DFT results

formula & space group & case & theory & remark & result \\
\hline
gaseous RuH2Cl & - & name: chlorodihydridoruthenium & binary-encounter-Bethe (BEB) theory on Hartree-Fock orbitals with an ωB97M-V threshold & not checked against measurements; Hartree-Fock's electronic state may differ from DFT's; a species has a lower, rearranged form & electron-impact ionization rate constant (Maxwellian EEDF, T_e = 2 eV) 2.7e-16 m³/s; electron-impact ionization rate constant (Maxwellian EEDF, T_e = 3 eV) 2.2e-15 m³/s; electron-impact ionization rate constant (Maxwellian EEDF, T_e = 5 eV) 1.4e-14 m³/s; electron-impact ionization rate constant (Maxwellian EEDF, T_e = 10 eV) 7e-14 m³/s \\
the gas-phase dissociative electron attachment e⁻ + NbF5(NH3) → NbF4(NH3)⁻ (as loosely held pieces) + F & - & - & ωB97M-V//ωB97X-D3(BJ) & not checked against measurements & thermochemical reaction threshold ΔE(0 K) 4.53 eV \\
Ti-terminated C49 TiSi2(010) / 3.2 O atoms per nm² / Si2-terminated C49 TiSi2(010) junction & - & bottom layer named first, in-plane close-packed directions parallel & r2SCAN & this method missed its lab check; an idealized interface & work of separation at the weakest cut 2.38 J/m² \\
o-hafnium oxide & Pca21 & interstitial H complexed with interstitial H, lowest formation energy configuration for each q & HSE06 & the pair may not be bound; not checked against measurements & CTL (+2/0) referenced to the valence band edge, cell volume changed hydrostatically by -1.5% 3.845 eV; CTL (+2/0) referenced to the valence band edge, cell volume changed hydrostatically by +1.5% 3.819 eV; ε(+2/0) − E_VBM at -2% biaxial (001) strain 3.859 eV; ε(+2/0) − E_VBM at +2% biaxial (001) strain 3.777 eV; ε(+2/0) − E_VBM under [100] uniaxial stress at -1% strain 3.808 eV; ε(+2/0) − E_VBM under [100] uniaxial stress at +1% strain 3.844 eV \\
TiN(111), with a full layer of O in the places of the next N, after adsorbing 12.9 F per nm² & - & 0.93 nm^2 surface supercell & rev-vdW-DF2//r2SCAN+rVV10 & a rebuilt layer, which a real surface needn't reach & work function (WF) 6.87 eV; shift in work function (ΔΦ) caused by the surface modification 1.06 eV \\
fluorinated alpha-Al2O3(0001), 10.2 F/nm² & - & reaction AlBr* + 2 F* → Al vacancy + AlF2Br(g) at a top Al atom (originally bonded to 3 F and 3 O), restructured surface, 1.37 nm² supercell & ωB97M-V//r2SCAN+rVV10 & not checked against measurements; the starting site has a lower form; the surface has many rebuilt forms, and lower ones may exist & desorption energy (E_des) of the etch product 4.55 eV \\
rhodium & Fm-3m & unsupported 0.94-nm-thick nanosheet with (110) faces, made, 7 monolayers & PBEsol + non-self-consistent spin-orbit coupling on rescaled r2SCAN geometries & functionals differ widely on its moments & N(E_F) 1.65 states/(eV atom) \\
reaction of HF2⁻(aq) with the low-k SiOCH model cluster Si(CH3)2(OH)-OSiH3 that cleaves the Si–O bond & - & 3 extra explicit H2O, [etchant] = 1 M, associative pathway & LC-ωPBE-D3(BJ)/SMD//B3LYP-D4 & this method missed its lab check & maximum Gibbs energy rise from the reactants or any minimum to a later transition state at 25 °C 76.7 kJ mol⁻¹; log10 k (Eyring, per bond, k in s⁻¹, 25 °C, 1 M etchant) -0.6 \\
SiC* → C* + Si* on Al/Rh-terminated RhAl(110) & - & - & harmonic transition-state theory on RPBE//rev-vdW-DF2 & the saddle has no imaginary mode on a rigid slab & log10(k_1/s⁻¹), forward step, T = 200 °C 3.2; log10(k_1/s⁻¹), forward step, T = 300 °C 4.8; log10(k_1/s⁻¹), forward step, T = 400 °C 6.0; log10 of the reverse rate constant in s⁻¹ at 300 °C, per site at unit coverages 9.3 \\
polar orthorhombic (Pca21) ZrO2 with Mg on 3.12% of the cation sites and compensating vacancies on 1.56% of the O sites & - & (001) film at -1% biaxial strain, one quasi-random Zr31MgO63 cell, uniform polarization reversal with the polar and spacer layers swapping roles & r2SCAN+rVV10 & - & saddle-point volume per cation site 33.46 Å³; calculated energy band gap (at the transition state) 4.26 eV \\
diamond-cubic germanium & - & interstitial Zn, spin-polarized, total moment 0 μB at charge state +2 and 1 μB at charge state +1 & DD-r2SCAN & - & (+2/+1) level relative to the valence band maximum 0.01 eV; (+2/+1) level's depth below the conduction band minimum 0.70 eV \\
amorphous Si3N4 with surface densities of 4.3 NH2 and 4.3 NH per nm² & - & reaction N-H* + SiMe2(tBu)(NMe2) → N-SiMe2(tBu)* + HNMe2 (SiMe2(tBu)(NMe2) = (tert-butyl)(dimethylamino)dimethylsilane), 1.16 nm² surface unit cell, gas-phase pressure of 10 Pa & transition-state theory on r2SCAN+rVV10 & this method missed its lab check on sticking probabilities; its edge-sharing tetrahedra may be unusually reactive; one patch of a glass that a learned potential made; the slab has a lower form & log10 of the net turnover frequency in s⁻¹ at 150 °C, neglecting competing reactions -14.6; log10 of the net turnover frequency in s⁻¹ at 250 °C, neglecting competing reactions -12.4; log10 of the net turnover frequency in s⁻¹ at 350 °C, neglecting competing reactions -10.9; log10 of the net turnover frequency in s⁻¹ at 450 °C, neglecting competing reactions -9.9 \\
elementary step RuO2* → RuO* + O* on the Ru/Si-terminated (110) surface of RuSi in the CsCl structure type & - & - & harmonic transition-state theory on rev-vdW-DF2 & this method missed its lab check on barriers; the barrier may be too low, as DFT didn't follow the whole path; the barrier may be far too high, as the path may not begin at the reactant's lowest pose & log10 of the reverse rate constant in s⁻¹ at 300 °C, per site at unit coverages 5.4; base-10 logarithm of the reactive sticking coefficient at 300 °C 0.0 \\
glassy InGaZnO4 & - & Ga atom (bonded to 4 O; 3.15 Å from the defect) at an O vacancy (charge +2; the missing O was bonded to 1 Ga and 2 Zn; nearest metals Zn at 2.2 Å, Ga at 2.5 Å, Zn at 2.8 Å, Ga at 3.1 Å and Ga at 3.5 Å) & r2SCAN & such values missed their lab check; a learned potential made the glass & ⁷¹Ga quadrupolar coupling constant C_Q -28.2 MHz; EFG asymmetry parameter η 0.47 \\
amorphous InGaZnO_x (In/Ga/Zn molar ratio 2/1/2) & - & Zn atom (bonded to 3 O; to 4 O without the defect; 1.49 Å from the defect) at an O vacancy (charge 0; the missing O was bonded to 1 In, 1 Ga and 2 Zn; nearest metals Zn at 1.5 Å, Ga at 1.7 Å, In at 1.9 Å, Zn at 2.6 Å and Zn at 3.6 Å) & r2SCAN & not checked against measurements; a learned potential made the glass; with the core hole its sign may differ & Zn 1s BE shift (initial state only) vs. mean Zn BE of the defect-free film 0.91 eV; ΔE_B(Zn 1s, initial state) with respect to the same site in the defect-free cell 1.11 eV \\
*SiH4 → *SiH3 + *H on NbSi2(10-12) (Si-terminated) & - & - & rev-vdW-DF2 & - & r(Si···H) of the scissile bond in the transition structure 1.98 Å; imaginary frequency of the transition state (magnitude, rigid slab) 500 cm-1; net Bader charge of the adsorbate at the transition state -0.56 e; ZPE(TS) − ZPE(reactant state) -0.06 eV \\
amorphous In-Ga-Zn oxide (In:Ga:Zn = 3:1:1) & - & In atom (bonded to 4 O; to 5 O without the defect; 2.64 Å from the defect) at an O vacancy (charge 0; the missing O was bonded to 2 In and 1 Ga; nearest metals Ga at 1.6 Å, In at 1.9 Å, In at 2.6 Å, In at 3.5 Å and In at 3.7 Å) & r2SCAN & not checked against measurements; a learned potential made the glass; it may ionize in a larger cell; with the core hole its sign may differ & In 1s BE shift (initial state only) vs. mean In BE of the defect-free film 0.70 eV; ΔE_B(In 1s, initial state) with respect to the same site in the defect-free cell 0.24 eV \\
SiBr4 on Ru(0001) precovered with 0.25 ML O in hcp sites, (2×2) cell & - & coverage 0.99 per nm², reacted: split into SiBr2 (on O and Ru) and 2 × Br (on Ru), 2 Br-Si bonds opened & vdW-DF2 & not checked against measurements; other products may be lower & reactive adsorption energy E_ads vs. gas-phase adsorbate (more negative = stronger binding) -2.48 eV \\
P42/nmc tetragonal Hf0.5Zr0.5O2 containing 12.5% lanthanum and 6.25% tungsten on the metal sites & - & relaxed lattice parameters and positions (zero stress), one Hf13Zr13La4W2O64 SQS, no configurational averaging & r2SCAN & not checked against measurements; the tetragonal cell is distorted, and is tetragonal only on average & mean electronic dielectric constant 4.84 \\
HfZrO4 & Pc & interstitial He, an ordered alloy, in the lowest form on its migration path & PBEsol & a rival form or path lies close; not checked against measurements & relaxation volume of the defect with charge 0 4.2 Å³ \\
hydroxylated α-cristobalite SiO2(101) (single silanols, 4.9 OH/nm²) & - & F atom (bonded to Si of the surface) of reacted PF5 (split into F4HOP (with OH from the slab, with no bond to the surface) and F (on Si)), adsorbate coverage of 0.61 per nm² & PBEsol ΔSCF on r2SCAN+rVV10 geometries & not checked against measurements; other products may be lower & F 1s core-level shift vs. the mean of the non-equivalent P-bonded F sites in gaseous PF5 -2.41 eV \\
gas-phase reaction V(O)H3 → V(O)H2 + H & - & - & CCSD(T)//PBE0-D3(BJ) & not checked against measurements; a large T1 diagnostic & DH_298 (bond dissociation enthalpy) 220.3 kJ mol⁻¹ \\
gaseous AsH2(NCO) & - & name: (isocyanato)arsine & ωB97X-D3(BJ) & - & As partial atomic charge (Hirshfeld) 0.25 e; Hirshfeld charge on each H atom -0.01 e; Hirshfeld charge on the isocyanato ligand -0.24 e \\
amorphous In-Ga oxide (In:Ga = 1:1) & - & In atom (bonded to 5 O; 3.29 Å from the defect) at interstitial H (charge +1; as a hydroxyl; nearest metals Ga at 2.4 Å, In at 2.7 Å, Ga at 2.8 Å, In at 2.9 Å and In at 3.1 Å) & r2SCAN & not checked against measurements; a learned potential made the glass; includes a lasting rearrangement of the glass; without the cell's charged background, about 0.2 eV higher per unit of positive charge; with the core hole its sign may differ & In 1s BE shift (initial state only) vs. mean In BE of the defect-free film 0.78 eV; ΔE_B(In 1s, initial state) with respect to the same site in the defect-free cell -0.12 eV \\